Computed values

Task: estimate the r2SCAN+rVV10 result for MgZnGe (P4/nmm).
Answer: magnetic moment per atom 0.00 μ_B/atom

Task: estimate the r2SCAN+rVV10 result for SrHgI (P4/nmm).
Answer: magnetic moment per atom 0.00 μ_B/atom

Q: What does r²SCAN give for antiperovskite Ti₃TlC?
A: The magnetic moment per atom is 0.00 μ_B/atom.

Q: What does r²SCAN give for Na₂BiAuCl₆ (R3)?
A: The magnetic moment per atom is 0.00 μ_B/atom.

Task: estimate the r2SCAN+rVV10 result for KTa(PO4)2 (C2/m).
Answer: magnetic moment per atom 0.00 μ_B/atom

Q: What does r²SCAN give for ZrCu₂Hg (Fm3̄m)?
A: The magnetic moment per atom is 0.00 μ_B/atom.

Task: estimate the r²SCAN result for NaMg2Pt2 (I4/mmm).
Answer: magnetic moment per atom 0.00 μ_B/atom

Task: estimate the r2SCAN+rVV10 result for LiLaSnSe₄ (Ama2).
Answer: magnetic moment per atom 0.00 μ_B/atom

Task: estimate the HSE06+D3 result for Bi2S2ICl (Pmm2).
Answer: magnetic moment per atom 0.00 μ_B/atom

Q: What does r²SCAN give for Rb₂NaTlF₆ (Fm3̄m)?
A: The magnetic moment per atom is 0.00 μ_B/atom.

Task: estimate the r2SCAN+rVV10 result for CsK₄LiSb₂ (P6₃/mmc).
Answer: magnetic moment per atom 0.00 μ_B/atom

Q: What does r2SCAN+rVV10 give for LiCuZrS₃ (Cmcm)?
A: The magnetic moment per atom is 0.00 μ_B/atom.

Q: What does r2SCAN+rVV10 give for Nb₃Mo₃Al₂ (R32)?
A: The magnetic moment per atom is 0.00 μ_B/atom.

Q: What does r²SCAN give for RbY₂AuTe₄ (Cmcm)?
A: The magnetic moment per atom is 0.00 μ_B/atom.

Q: What does GGA-PBEsol give for CaTl2Pb (P4/mmm)?
A: The magnetic moment per atom is 0.00 μ_B/atom.

Task: estimate the r²SCAN result for Pd₃IrTe₄ (P3̄m1).
Answer: magnetic moment per atom 0.00 μ_B/atom

Task: estimate the r2SCAN+rVV10 result for Sr2YCu3O6 (P4/mmm).
Answer: magnetic moment per atom 0.00 μ_B/atom

Q: What does r²SCAN give for chalcopyrite AgFeSe₂?
A: The magnetic moment per atom is 0.00 μ_B/atom.

Task: estimate the r2SCAN+rVV10 result for CsCd4AsS3 (P3m1).
Answer: magnetic moment per atom 0.00 μ_B/atom

Task: estimate the r²SCAN result for CsZnCl₃ (Immm).
Answer: magnetic moment per atom 0.00 μ_B/atom

Q: What does r²SCAN give for LaPd₂Ga₂ (I4/mmm)?
A: The magnetic moment per atom is 0.00 μ_B/atom.

Q: What does r²SCAN give for Li₂ScP₂ (P3̄m1)?
A: The magnetic moment per atom is 0.00 μ_B/atom.

Task: estimate the r2SCAN+rVV10 result for BaHgSbH (P4/nmm).
Answer: magnetic moment per atom 0.00 μ_B/atom

Task: estimate the GGA-PBE result for CaRhGeH (P4/nmm).
Answer: magnetic moment per atom 0.00 μ_B/atom

Q: What does r²SCAN give for Cs₂Pd₃PtH₂ (R3̄m)?
A: The magnetic moment per atom is 0.00 μ_B/atom.

Task: estimate the r²SCAN result for Tl2Cu2Sn3Se8 (C2/m).
Answer: magnetic moment per atom 0.00 μ_B/atom

Q: What does r²SCAN give for TiRuRhIn (P4/nmm)?
A: The magnetic moment per atom is 0.00 μ_B/atom.

Task: estimate the r2SCAN+rVV10 result for GaSi₃P₄ (P4₃32).
Answer: magnetic moment per atom 0.00 μ_B/atom

Task: estimate the r²SCAN result for LaCd (Pmma) (remark: the magnetic order is undecided).
Answer: magnetic moment per atom 0.15 μ_B/atom

Task: estimate the HSE result for chalcopyrite BeCN2 (I-42d).
Answer: magnetic moment per atom 0.00 μ_B/atom

Task: estimate the r²SCAN result for SrPt₃P (I4mm).
Answer: magnetic moment per atom 0.00 μ_B/atom

Q: What does r2SCAN+rVV10 give for AgI₂Cl (Cm)?
A: The magnetic moment per atom is 0.00 μ_B/atom.